Calculated properties

According to DFT-HSE06, Cl on O's site next to Sc on Zr's site in monoclinic ZrO2 (P21/c) (charge -1, spin 1/2, on the O site with 3 Zr at a mean 2.09 Å, about C1 symmetry, nucleus: Zr with 6 O at 2.11 to 2.28 Å and 1 Cl at 2.44 Å, with the most spin) (remark: hardly checked against measurements for such a metal; the orbital term is left out, and may be large; the isotropic part lacks core polarization) has a ⁹¹Zr anisotropic hyperfine coupling constant b (A∥ = a + 2b) of -10.8 MHz. At the r²SCAN on HSE06 geometries level, Zr on Ga's site next to interstitial O in β-Ga2O3 (C2/m) (charge 0, spin 1/2, on the Ga site with 6 O at a mean 2.00 Å, about C1 symmetry, nucleus: Zr with 7 O at 2.05 to 2.24 Å, part of the defect, 2.08 Å from the atom with the most spin) (remark: this charge is never the stable one; the isotropic part lacks core polarization; in a test radical the isotropic part was over 25% off the all-electron value) shows a ⁹¹Zr anisotropic hyperfine coupling constant b (A∥ = a + 2b) of -0.75 MHz. At the r²SCAN on HSE06 geometries level, a Zr-on-Si substitution next to an O self-interstitial in alpha-quartz SiO$_2$ (P3$_2$21) (charge -1, spin 1/2, about C1 symmetry, nucleus: Zr with 5 O at 1.95 to 2.06 Å, part of the defect, 2.06 Å from the atom with the most spin) (remark: the isotropic part lacks core polarization; in a test radical the isotropic part was over 25% off the all-electron value) shows a ⁹¹Zr anisotropic hyperfine coupling constant b (A∥ = a + 2b) of 0.98 MHz. According to PBEsol on HSE06 geometries, In on Hf's site next to Zr on Hf's site in monoclinic HfO2 (P21/c) (charge +1, spin 1, about C1 symmetry, nucleus: Zr with 7 O at 2.04 to 2.22 Å, part of the defect, 2.15 Å from the atom with the most spin) (remark: the isotropic part lacks core polarization) has a ⁹¹Zr anisotropic hyperfine coupling constant b (A∥ = a + 2b) of -0.17 MHz. According to PBEsol on HSE06 geometries, a N-on-O substitution next to a Ta-on-Hf substitution in ordered Hf$_{0.5}$Zr$_{0.5}$O$_2$ (Pc) (polar orthorhombic phase, Hf and Zr in alternate (001) planes, charge -1, spin 1/2, on the O site with 2 Hf and 2 Zr at a mean 2.19 Å, about C1 symmetry, nucleus: Zr with 6 O at 2.07 to 2.28 Å and 1 N at 2.09 Å, 3.42 Å from the atom with the most spin) (remark: hardly checked against measurements for such a metal; the isotropic part lacks core polarization) has a ⁹¹Zr anisotropic hyperfine coupling constant b (A∥ = a + 2b) of 0.58 MHz. According to DD-PBE0 on HSE06 geometries, a Si-site vacancy in zircon (ZrSiO$_4$) (charge 0, spin 1, about C1 symmetry, nucleus: Zr with 8 O at 1.97 to 2.37 Å, 4.27 Å from the atom with the most spin) (remark: a lower, rearranged state exists; the state is in doubt; the isotropic part lacks core polarization) has a ⁹¹Zr anisotropic hyperfine coupling constant b (A∥ = a + 2b) of -0.55 MHz. At the PBEsol on HSE06 geometries level, Cl on O's site next to Zr on Al's site in alpha-Al2O3 (R-3c) (charge 0, spin 1, about C1 symmetry, nucleus: Zr with 5 O at 2.11 to 2.31 Å and 1 Cl at 2.35 Å, part of the defect and with the most spin) (remark: hardly checked against measurements for such a metal; the ground state is unsure; the orbital term is left out, and may be large; the isotropic part lacks core polarization) shows a ⁹¹Zr anisotropic hyperfine coupling constant b (A∥ = a + 2b) of -10.7 MHz. At the DFT-HSE06 level, a substitutional Zr impurity in cubic diamond (C) (charge -1, spin 1/2, about D2d symmetry, nucleus: Zr with 12 C at 1.93 to 2.60 Å, part of the defect and with the most spin) (remark: hardly checked against measurements for such a metal; the orbital term is left out, and may be large; the isotropic part lacks core polarization) shows a ⁹¹Zr anisotropic hyperfine coupling constant b (A∥ = a + 2b) of 14.8 MHz.